Computed values

- Ba2ScTaO6 (space group P4/mmm, #123): SOGGA elastic stiffness coefficient c33 337.6 GPa, elastic stiffness coefficient c44 95.94 GPa, Poisson's ratio (Voigt–Reuss–Hill average) 0.240, longitudinal sound velocity v_l (polycrystalline) 6.408 km s⁻¹, aggregate shear-wave velocity V_S 3.749 km s⁻¹, θ_D^el 516.8 K
- SrInAlSe4 (space group P4/nbm): PBEsol elastic stiffness coefficient c33 85.81 GPa, elastic stiffness coefficient c44 14.28 GPa, highest Γ-point phonon frequency of the simulation cell 374.1 cm-1, Poisson's ratio (Voigt–Reuss–Hill average) 0.265, longitudinal sound velocity v_l (polycrystalline) 3.429 km s⁻¹, aggregate shear-wave velocity V_S 1.938 km s⁻¹
- VTa4NbC6 (space group P3m1, #156): PBEsol elastic stiffness coefficient c33 565.8 GPa, elastic stiffness coefficient c44 260.3 GPa, Poisson's ratio (Voigt–Reuss–Hill average) 0.228, longitudinal sound velocity v_l (polycrystalline) 7.166 km s⁻¹, aggregate shear-wave velocity V_S 4.254 km s⁻¹, θ_D^el 638.3 K
- Li2InAlTe4 (space group I-4, #82): HSE12 elastic stiffness coefficient c33 42.51 GPa, elastic stiffness coefficient c44 19.68 GPa, highest Γ-point phonon frequency of the simulation cell 329.8 cm-1, Poisson's ratio (Voigt–Reuss–Hill average) 0.295, longitudinal sound velocity v_l (polycrystalline) 3.261 km s⁻¹, aggregate shear-wave velocity V_S 1.760 km s⁻¹
- SrGaAlS4 (space group P4/nbm, #125): PBEsol elastic stiffness coefficient c33 118.2 GPa, elastic stiffness coefficient c44 21.52 GPa, highest Γ-point phonon frequency of the simulation cell 461.2 cm-1, Poisson's ratio (Voigt–Reuss–Hill average) 0.246, longitudinal sound velocity v_l (polycrystalline) 4.655 km s⁻¹, aggregate shear-wave velocity V_S 2.702 km s⁻¹
- Zr2SnAsTe2 (space group P-4m2): rVV10 elastic stiffness coefficient c33 119.2 GPa, elastic stiffness coefficient c44 41.97 GPa, Poisson's ratio (Voigt–Reuss–Hill average) 0.303, longitudinal sound velocity v_l (polycrystalline) 4.241 km s⁻¹, aggregate shear-wave velocity V_S 2.254 km s⁻¹, θ_D^el 258.7 K
- NiB4 (space group R-3m, #166): HSE06 elastic stiffness coefficient c33 550.5 GPa, elastic stiffness coefficient c44 227.6 GPa, Poisson's ratio (Voigt–Reuss–Hill average) 0.223, longitudinal sound velocity v_l (polycrystalline) 10.34 km s⁻¹, aggregate shear-wave velocity V_S 6.176 km s⁻¹, θ_D^el 1054 K
- BaHfN2 (space group I-42d): PBEsol elastic stiffness coefficient c33 80.59 GPa, elastic stiffness coefficient c44 38.43 GPa, highest Γ-point phonon frequency of the simulation cell 814.5 cm-1, Poisson's ratio (Voigt–Reuss–Hill average) 0.348, longitudinal sound velocity v_l (polycrystalline) 4.122 km s⁻¹, aggregate shear-wave velocity V_S 1.992 km s⁻¹
- Ca2Cu3Sn (space group R-3m): PBEsol elastic stiffness coefficient c33 122.7 GPa, elastic stiffness coefficient c44 32.67 GPa, orientationally averaged unscreened plasma frequency 4.806 eV, ħω_p,ab 4.360 eV, Drude ħω_p (c-axis component) 5.592 eV, mean ρ_0 × λ over crystal directions 14.02 10⁻¹⁶ Ω m²
- V3Mo3Pd2 (space group R32, #155): PBEsol elastic stiffness coefficient c33 330.4 GPa, elastic stiffness coefficient c44 118.1 GPa, Poisson's ratio (Voigt–Reuss–Hill average) 0.336, longitudinal sound velocity v_l (polycrystalline) 6.147 km s⁻¹, aggregate shear-wave velocity V_S 3.058 km s⁻¹, θ_D^el 421.2 K
- MgCd2Sn (space group P4/mmm, #123): PBEsol elastic stiffness coefficient c33 75.96 GPa, elastic stiffness coefficient c44 10.88 GPa, Poisson's ratio (Voigt–Reuss–Hill average) 0.390, longitudinal sound velocity v_l (polycrystalline) 3.208 km s⁻¹, aggregate shear-wave velocity V_S 1.361 km s⁻¹, θ_D^el 163.1 K
- SrLi2O2 (space group I41/amd): BEEF-vdW elastic stiffness coefficient c33 155.0 GPa, elastic stiffness coefficient c44 40.87 GPa, Poisson's ratio (Voigt–Reuss–Hill average) 0.254, longitudinal sound velocity v_l (polycrystalline) 6.023 km s⁻¹, aggregate shear-wave velocity V_S 3.461 km s⁻¹, θ_D^el 473.0 K
- Y3NiAg2 (space group P4/mmm, #123): PBEsol elastic stiffness coefficient c33 116.9 GPa, elastic stiffness coefficient c44 31.73 GPa, Poisson's ratio (Voigt–Reuss–Hill average) 0.331, longitudinal sound velocity v_l (polycrystalline) 4.172 km s⁻¹, aggregate shear-wave velocity V_S 2.096 km s⁻¹, θ_D^el 251.8 K
- Ca2RhN2 (space group I4/mmm): PBEsol elastic stiffness coefficient c33 244.5 GPa, elastic stiffness coefficient c44 46.80 GPa, orientationally averaged unscreened plasma frequency 3.166 eV, ħω_p,ab 2.839 eV, Drude ħω_p (c-axis component) 3.735 eV, mean ρ_0 × λ over crystal directions 15.16 10⁻¹⁶ Ω m²
- CaRuCoAs2 (space group I-4m2, #119): PBEsol elastic stiffness coefficient c33 43.99 GPa, elastic stiffness coefficient c44 39.82 GPa, orientationally averaged unscreened plasma frequency 3.853 eV, ħω_p,ab 3.437 eV, Drude ħω_p (c-axis component) 4.574 eV, mean ρ_0 × λ over crystal directions 15.64 10⁻¹⁶ Ω m²
- LaCuO2 (space group P6_3/mmc, #194): PBEsol elastic stiffness coefficient c33 206.8 GPa, elastic stiffness coefficient c44 10.43 GPa, Poisson's ratio (Voigt–Reuss–Hill average) 0.388